Computed values

HSE06 on r²SCAN geometries gives an extra Ca atom in fluorosilicate glass (SiOF) with 7% F (charge +2, mean over cells) (remark: not checked against measurements; the glass is a bond-switching model) a diffusion barrier for 10 Å of travel starting at the global-minimum site of 0.93 eV.
PBEsol on r²SCAN geometries predicts that an extra In atom in hydrogenated amorphous silicon nitride (SiN:H) with 20% H (charge +1, mean over cells) (remark: not checked against measurements; the glass is a bond-switching model; the guest binds to a flaw of the glass in some cells) has a diffusion barrier for 10 Å of travel starting at the global-minimum site of 2.13 eV.
r²SCAN+rVV10 on r²SCAN geometries gives Na_i in amorphous Ga2O3 (charge +1, mean over cells) (remark: not checked against measurements; a learned potential made the glass) a diffusion barrier for 10 Å of travel starting at the global-minimum site of 2.60 eV.
PBEsol on r²SCAN geometries predicts that an added molybdenum atom in amorphous silicon oxycarbide with 9% C and no H (charge +1, mean over cells) (remark: not checked against measurements; the glass is a bond-switching model; a lower path may be missing) has a diffusion barrier for 10 Å of travel starting at the global-minimum site of 2.06 eV.
PBEsol on r²SCAN geometries gives Sc_i in amorphous Si3N4 (charge +1, mean over cells) (remark: not checked against measurements; a learned potential made the glass; the guest binds to a flaw of the glass in some cells; a lower path may be missing) a diffusion barrier for 10 Å of travel starting at the global-minimum site of 4.26 eV.
DD-PBE0 on r²SCAN geometries gives an extra Na atom in amorphous SiO2 (charge +1, mean over cells) (remark: the same calculation in r2SCAN missed its lab check; a learned potential made the glass) a diffusion barrier for 10 Å of travel starting at the global-minimum site of 0.45 eV.
HSE06 on r²SCAN geometries gives Ga_i in amorphous Si4O5N2 (charge 0, mean over cells) (remark: not checked against measurements; a learned potential made the glass; charge or spin leaves the guest in some cells; a lower path may be missing; an electronic state is unsure) a diffusion barrier for 10 Å of travel starting at the global-minimum site of 3.06 eV.
HSE06 on r²SCAN geometries gives Cu_i in amorphous ZrO2 (charge +1, mean over cells) (remark: not checked against measurements; a learned potential made the glass) a diffusion barrier for 10 Å of travel starting at the global-minimum site of 2.19 eV.